Calculated properties

With DFT-r2SCAN, we obtain for ZrNi4Pt (space group F-43m) a heat of formation of -0.5 eV per atom. Calculations on Y4Rh2Ga (space group R-3m, no. 166) with DFT-r2SCAN yield a heat of formation of -0.7 eV per atom. Calculations on Mg2Co3Ga4 (space group Fmmm, no. 69) with DFT-r2SCAN yield a heat of formation of -0.1 eV per atom. Calculations on NbWMoMn (space group F-43m, no. 216) with DFT-r2SCAN yield a heat of formation of 0.1 eV per atom. With r2SCAN+rVV10, we obtain for BiSbTe2 (space group P3m1, no. 156) a heat of formation of -0.1 eV per atom. With r2SCAN+rVV10, we obtain for SrSnBi4 (space group C2/m, no. 12) a heat of formation of -0.2 eV per atom. Calculations on CaInVCl6 (space group P312, no. 149) with r2SCAN+U+rVV10 yield a heat of formation of -1.8 eV per atom. Calculations on Zr4Rh3Ge (space group Pm) with DFT-r2SCAN yield a heat of formation of -0.8 eV per atom. With DFT-r2SCAN, we obtain for Li4Ba3Si2N6 (space group C2/m, no. 12) a heat of formation of -1.0 eV per atom. With DFT-r2SCAN, we obtain for NdAu2In4 (space group Pnma, no. 62) a heat of formation of -0.5 eV per atom. With DFT-r2SCAN, we obtain for Sr2AgOsO6 (space group P-1, no. 2) a heat of formation of -1.9 eV per atom. With DFT-r2SCAN, we obtain for CaNi12B6 (space group R-3m) a heat of formation of -0.4 eV per atom. Calculations on BaNiH6 (space group R-3m, no. 166) with DFT-r2SCAN yield a heat of formation of -0.3 eV per atom. Calculations on YScAu4Al2 (space group R-3m) with DFT-r2SCAN yield a heat of formation of -0.7 eV per atom. Calculations on Na2PbNpF8 (space group Pmmm, no. 47) with DFT-r2SCAN yield a heat of formation of -3.3 eV per atom. With DFT-r2SCAN, we obtain for Ti5Mn4Fe (space group P4/mmm, no. 123) a heat of formation of -0.1 eV per atom.